DFT results

Calculations on CdZnTe2 [No. 31] with r²SCAN yield a computed band gap Eg of 1.36 eV.
Calculations on ScGe2SbTe5 [No. 156] ((0001) biaxial strain, ε = +2%) with evGW0@PBEsol yield a computed band gap Eg of 0.64 eV.
Calculations on LiCoC4O4 [No. 119] with DD-PBE0 yield a computed band gap Eg of 5.58 eV.
Calculations on Ba2SrZr3O9 [No. 35] with GGA-PBEsol yield a computed band gap Eg of 3.19 eV.